Calculations on a tetragonal Ni₂Nb₃(1 1 0) slab [I4/mmm] (6.8 Å thick film) with r2SCAN yield a mean distance to the nearest neighbour of 2.561 Å, a distance between the film's outermost nuclei of 4.726 Å and a shortest distance between two atoms of 2.465 Å. With r2SCAN, we obtain for an orthorhombic Pt₃Ti₂(0 0 1) slab [Cmcm] (9.2 Å thick film) a mean distance to the nearest neighbour of 2.581 Å, a distance between the film's outermost nuclei of 6.898 Å and a shortest distance between two atoms of 2.563 Å. Calculations on a tetragonal CuIr₂Sc₃(1 1 0) slab [P4/mmm] (4.4 Å thick film) with r2SCAN yield a mean distance to the nearest neighbour of 2.623 Å, a distance between the film's outermost nuclei of 2.387 Å and a shortest distance between two atoms of 2.577 Å. With r2SCAN, we obtain for a tetragonal W₂VGeSi₅(1 1 0) slab [I4mm] (9.0 Å thick film) a mean distance to the nearest neighbour of 2.515 Å, a distance between the film's outermost nuclei of 7.105 Å and a shortest distance between two atoms of 2.457 Å. With r2SCAN, we obtain for a monoclinic Cu₂Ag₅(1 0 0) slab [C2/m] (4.7 Å thick film) a mean distance to the nearest neighbour of 2.608 Å, a distance between the film's outermost nuclei of 3.887 Å and a shortest distance between two atoms of 2.451 Å. Calculations on a monoclinic Al₂Ga₃PAs₄(0 1 0) slab [Cm] (8.0 Å thick film) with HSE06 yield a mean distance to the nearest neighbour of 2.399 Å, a distance between the film's outermost nuclei of 6.529 Å and a shortest distance between two atoms of 2.325 Å. With r2SCAN, we obtain for a hexagonal Pt₅Co(101̄0) slab [P6̄2m] (8.2 Å thick film) a mean distance to the nearest neighbour of 2.629 Å, a distance between the film's outermost nuclei of 6.625 Å and a shortest distance between two atoms of 2.612 Å. Calculations on a (100) film of CdHgS2 (about 10 Å thick ({110} on the underlying cubic axes), with Se for the outermost S) with PBEsol yield a mean distance to the nearest neighbour of 2.512 Å, a height between the outermost atoms of 8.993 Å and a distance from a replaced site to the nearest atom of the rest of the film of 2.551 Å.